Calculated properties

r2SCAN meta-GGA run on Y6MnAs2 (space group P-62m), (10-10) surface, 6.7 Å film finished: net magnetic moment = 0.23 μB/atom
DFT (PBEsol) run on orthorhombic Fe2ScCP (space group #63), point defect Zr_Sc, on 1 of 6 sublattice sites finished: density of states within about 0.4 eV of the Fermi level = 0.553 states/eV per atom
r²SCAN+SOC run on hexagonal Zn5Sr (space group #191) finished: density of states within about 0.4 eV of the Fermi level = 0.359 states/eV per atom
DFT (PBEsol) run on orthorhombic MoTi (100) surface (space group #59), 4.4 Å thick film finished: theoretical band gap = 0.00 eV
r2SCAN meta-GGA run on hexagonal MoHf2N3 (space group #187), point defect v_N⁰ (site 2 of 3), 48-atom host supercell, chemical potentials taken from the elemental phases (remark: doubtful) finished: formation energy = 1.08 eV
r²SCAN+D4 run on monoclinic Na2HOBr (space group #11) finished: hole mass (harmonic mean over directions) = 0.983 m_e
r²SCAN+SOC run on hexagonal PdBaP (11-20) surface (space group #187), 10.4 Å thick film finished: density of states within about 0.2 eV of the Fermi level = 0.746 states/eV per atom
r2SCAN meta-GGA run on tetragonal InCa4Sb (space group #123), point defect Sb_Ca⁰, simulation box of 24 atoms finished: mean outward shift of the defect site's first shell of neighbours = -0.123 Å, largest shift of a host atom = 0.639 Å
HSE06 hybrid DFT run on wurtzite ZnO (space group #186), point defect Au_Zn, on 1 of 18 sublattice sites finished: theoretical gap between filled and empty levels = 1.214 eV, net spin moment of the cell = 1 μB, largest spin moment on one atom = 0.369 μB
r²SCAN+SOC run on In5PAs4 (space group I4/mmm), (100) surface, 4.0 Å film finished: density of states within about 0.2 eV of the Fermi level = 0.277 states/eV per atom
optB86b-vdW run on monoclinic Ti3HfO8 (space group #8), point defect v_O⁰ (site 5 of 8), simulation box of 36 atoms finished: theoretical widest gap near the Fermi level = 2.161 eV, theoretical gap between filled and empty levels = 0.038 eV
r2SCAN meta-GGA run on monoclinic Pt3Ni3CoFe (space group #12) finished: bulk modulus = 223 GPa
DFT (PBEsol) run on trigonal Al2NiTi (space group #156) (remark: without LO-TO splitting) finished: highest zone-center phonon frequency = 337 cm-1
TM run on Ca7In3O2 (space group Cmmm), neutral O vacancy, 24-atom cell (remark: doubtful: the average over energy may be far from the value at the Fermi level itself, and can even change the other way) finished: density of states within about 0.4 eV of the Fermi level = 0.423 states/eV per atom
PBEsol+D3 run on rhombohedral ZnK4AsP (space group #160) finished: theoretical band gap = 0.88 eV
r2SCAN meta-GGA run on monoclinic Cd4MgSeTe4 (010) surface (space group #8), 9.1 Å thick film finished: theoretical band gap = 2.04 eV
PET-MAD-S 1.6 (machine-learned potential) run on tetragonal Ga7AlCd6Pt2Sr4 (space group #121) finished: volume = 22.5 Å³/atom
DFT-LDA run on orthorhombic Zn6Mg2Cs2AsP5 (space group #42) (remark: doubtful: it includes the strain energy of another functional's geometry) finished: energy of mixing from CsMgZn3As3 and CsMgZn3P3 in the Pmm2 structure = 7.498 meV/atom
r2SCAN meta-GGA run on monoclinic Ti2CPb (space group #12) finished: elastic Debye temperature = 351.6 K
r²SCAN+D3(BJ)-ATM run on scheelite NbLaO4, point defect Ga_Nb, on 1 of 8 sublattice sites finished: substitution energy = 8.43 eV
r2SCAN meta-GGA run on TaW4Mo (space group P21/m), neutral W-on-Ta antisite, 24-atom cell finished: mean outward shift of the defect site's first shell of neighbours = -0.017 Å, largest shift of a host atom = 0.023 Å
DFT (PBEsol) run on Nb3Br8, point defect W_Nb in a sheet, on 1 of 9 sublattice sites (remark: doubtful: the average over energy may be far from the value at the Fermi level itself, and can even change the other way) finished: density of states within about 0.4 eV of the Fermi level = 0.235 states/eV per atom
r²SCAN+D3(BJ)-ATM run on stannite ZnCu2SiS4 (space group #121), point defect Sb_S, on 1 of 16 sublattice sites (remark: doubtful) finished: net spin moment of the cell = 0.333 μB, largest spin moment on one atom = 0.054 μB
PET-OMat-S (machine-learned potential) run on orthorhombic Pd5Co (space group #65) finished: lowest optical phonon at the zone centre (negative if imaginary) = 119.6 cm⁻¹